* clean RuAl(110) slab, surface Ru atom (bonded to 6 Al and 4 Ru, and to 2 C of the adsorbate; 0.2 Å above the adsorbate-free surface's top heavy atom) beside intact adsorbed thiophene, coverage 1.00 per nm²: r2SCAN+rVV10 (remark: at best metastable, as a reacted form is lower) shortest bond length Ru-Al 2.55 Å, longest bond length Ru-Al 2.73 Å, shortest bond length Ru-Ru 3.00 Å, longest bond length Ru-Ru 3.11 Å, shortest bond length Ru-C (to the adsorbate) 2.17 Å, longest bond length Ru-C (to the adsorbate) 2.31 Å